DFT results

crystal & symmetry & functional & result \\
\hline
SmFe4Al8 & I4/mmm & r²SCAN & states at the Fermi level per eV per atom of its element (Sm 5d) 0.57; states at the Fermi level per eV per atom of its element (Fe 3d) 0.98; states at the Fermi level per eV per atom of its element (Al 3p) 0.19 \\
Ir3Zn2Ga & Cmmm & r²SCAN & states at the Fermi level per eV per atom of its element (Ir 5d) 0.41; states at the Fermi level per eV per atom of its element (Zn 3d) 0.023; states at the Fermi level per eV per atom of its element (Ga 4s) 0.019; states at the Fermi level per eV per atom of its element (Ga 4p) 0.14 \\